Computed values

Te-alloyed polar Pca2₁ HfO2 with Te on 12.5% of cation sites, at zero stress, single quasirandom Hf28Te4O64 supercell without domain walls, tensor axes: 1 long axis, 3 along P (P = 0 in fluorite)
functional: HSE06
remark: not checked against measurements
elastic stiffness constant C11: 344 GPa
elastic stiffness constant C22: 357 GPa
elastic stiffness constant C33: 367 GPa
elastic stiffness constant C23: 118 GPa
elastic stiffness constant C13: 103 GPa
elastic stiffness constant C12: 143 GPa